Calculations on Li6MgNi7O16 (P-1, triclinic) with r2SCAN yield a G of 65 GPa and an elastic modulus (E) of 165 GPa. With r2SCAN+rVV10, we obtain for BaCa2Cl6 (P-31m) a G of 9 GPa and an elastic modulus (E) of 25 GPa. With r2SCAN, we obtain for USn2 (Cmmm, orthorhombic) a G of 41 GPa and an elastic modulus (E) of 102 GPa. With r2SCAN, we obtain for CuSbF6 (Fm-3m, cubic) a G of 16 GPa and an elastic modulus (E) of 45 GPa.